rev-vdW-DF2//r²SCAN+rVV10 run on H-Si(111) surface, reaction Si2H6(g) + H* → Si2H5* + H2(g) (exchange with a surface group; the molecule's Si atom gives one of its own H atoms to the leaving group, and takes the surface's) at a surface Si atom, slab area 1.15 nm² per cell (remark: not checked against measurements) finished: reactant adsorption energy (negative if bound) = -0.25 eV, E(separated products) − E(separated reactants) = -0.39 eV, reaction energy from isolated reactants to adsorbed products (before desorption) = -0.44 eV, ΔE_des (gaseous product) = 0.05 eV
HSE06 run on wurtzite GaN (P63mc), Pb on Ga's site, net spin 0 μB at charge +1 and 1 μB at charge 0 finished: (0/+) charge transition level above the VBM = 2.73 eV, (0/+) charge transition level below the CBM = 0.48 eV
r²SCAN run on VSi2 (P6222), off-center O on V's site (remark: not checked against measurements) finished: formation energy above that of the most favorable O site, at the V-rich extreme where the formation energy of a native defect falls to zero = 2.21 eV, formation energy above that of the most favorable O site, at the Si-rich extreme where the formation energy of a native defect falls to zero = 0.00 eV, ΔEf relative to the most stable O site (midpoint chemical potentials) = 0.00 eV
r²SCAN+rVV10 run on single-atom W on a free-standing graphene monolayer with a C divacancy, at the site where it adsorbs finished: net Bader charge of W = 1.59 e, Hirshfeld spin moment of W = 0.21 Bohr magnetons, net magnetic moment (spin) = 0 Bohr magnetons, nearest-neighbour W–C distance = 2.03 Å
r²SCAN run on amorphous phase of In-Ga-Zn-O with 3:1:2 cation stoichiometry, O atom (of a hydroxyl; neighbours Zn at 2.01 Å (which has 4 O), Ga at 2.04 Å (5 O), Zn at 2.23 Å (5 O); H at 0.987 Å; 0.99 Å from the defect) at interstitial H (charge +1; as a hydroxyl; nearest metals In at 2.5 Å, Zn at 2.5 Å, Zn at 2.5 Å, Ga at 2.7 Å and Ga at 3.0 Å) (remark: such values missed their lab check; a learned potential made the glass) finished: ¹⁷O QCC (C_Q) = -4.90 MHz, quadrupole asymmetry parameter η = 0.68
r²SCAN with semicore states run on amorphous phase of In-Ga-Zn-O with 2:1:2 cation stoichiometry, In atom (bonded to 5 O at 2.03 to 2.25 Å), pristine structure from quench run 1 (remark: such values missed their lab check, which had only other elements; a learned potential made the glass) finished: ¹¹⁵In C_Q = -254 MHz
LDA run on antipolar orthorhombic ZrO2 (space group Pbca) with substitutional tin at 3.12% of cation sites and charge-uncompensated vacancies at 1.56% of O sites, cell and ions relaxed to zero stress, single Zr31SnO63 SQS cell (remark: not checked against measurements) finished: short lattice constant of the pseudocubic cell = 4.976 Å, median of the three pseudocubic lattice parameters = 5.043 Å, max(apc, bpc, cpc) = 5.218 Å
r²SCAN run on N segregant at the coincidence interface between Ir(111) and β-Si3N4(0001), solute on the most compressed Ir site, one per 1.60 nm², 25:3 cell match, 30° rotation, Si3N4 strain 3.2% and 3.2% (remark: not checked against measurements; an idealized interface, with no sites tried inside the Si3N4; the solute relaxes over 1 Å off that site) finished: energy change on moving the solute from an interstitial site in bulk Ir to the segregation site = -2.42 eV
r²SCAN+rVV10 run on CH3/Mo(110), clean surface, molecular adsorption, coverage 0.89 nm⁻² (remark: this method missed its lab check) finished: adsorption energy, negative when adsorption is favourable = -2.65 eV
ωB97M(2)//PBE0-D3(BJ) run on the gas-phase reaction Ga(tfac)3 → Ga(tfac)2 + tfac, tfac: trifluoroacetylacetonato (remark: not checked against measurements) finished: bond dissociation energy at 298 K (as an enthalpy) = 410.7 kJ mol⁻¹
transition-state theory on r²SCAN+rVV10 (no better than guessing on published processes) run on amorphous WO3 with 4.1 OH per nm² (a model of tungsten's native oxide) versus amorphous SiO2 with 4.1 OH per nm², initial uptake of MoCl5 with no inhibitor, precursor at 10 Pa (remark: this method missed its lab check on sticking probabilities; first steps on ideal surfaces, not a film's selectivity; one patch of a glass that a learned potential made; the limits are for a further step that takes 1 s or no time; the slab has a lower form; this approach missed its lab check on selectivity; uptake on SiO2 may be too low; uptake on oxidised W may be too low) finished: lower bound of log10 of the oxidized-W-to-SiO2 uptake-rate ratio at 250 °C = -2.5, lower bound of log10 of the oxidized-W-to-SiO2 uptake-rate ratio at 400 °C = -1.7, lower bound of log10 of the oxidized-W-to-SiO2 uptake-rate ratio at 550 °C = -1.3, upper limit of lg(R_W,ox/R_SiO2) at T = 250 °C = 1.0, upper limit of lg(R_W,ox/R_SiO2) at T = 400 °C = 1.6, upper limit of lg(R_W,ox/R_SiO2) at T = 550 °C = 1.6
HSE06 run on 4H-CSi, F interstitial defect, most favourable atomic arrangement for each defect charge (remark: not checked against measurements) finished: P_min (q = +1, EF at VBM), lowest principal value of the elastic dipole tensor Pij (P > 0 for expansion) = 7.0 eV, elastic dipole P_mid (intermediate eigenvalue, positive for outward expansion of the crystal), charge +1, EF = VBM = 7.6 eV, highest principal component of the elastic dipole tensor, P_max (charge state +1, Fermi level at the valence band maximum, positive for expansion of the host) = 28.9 eV